Computed values

Compound  Space group  System  Method  Remark  Result
rock-salt HfC  Fm-3m  +3% biaxial strain in the (110) plane  AM05  -  density of states within about 0.2 eV of the Fermi level 0.145 states/eV per atom
N3 P1 Sn1  #38  -  PBE0@PBE  -  computed smallest direct gap 3.453 eV
Al6 Ru3 Ti1  #38  -  DFT (PBE)  -  density of states within about 0.2 eV of the Fermi level 0.419 states/eV per atom
Au1 Mn1  #12  (100)-plane biaxial strain: -1.5%  DFT (PBEsol)  doubtful: a label or description may not fit the structure that was computed  energy relative to the unstrained cell 7.551 meV/atom; mean in-plane stress, positive in tension -4.824 GPa